C-type (bixbyite) In2O3(111) without adsorbates, surface In atom (bonded to 5 O, and to O of the adsorbate; 1.2 Å below the adsorbate-free surface's top heavy atom; one of 2 alike) beside intact adsorbed hexafluoroacetylacetone (enol), adsorbed at an areal density of 0.56/nm²
functional: r2SCAN ΔSCF on r2SCAN+rVV10 geometries
remark: its lab check passed, but had no case like this
In 3d5/2 binding energy shift relative to the substrate peak: 0.14 eV
In 3d5/2 initial-state shift vs. the substrate line: 0.05 eV
relaxation contribution to the In 3d5/2 chemical shift with respect to the substrate peak: 0.09 eV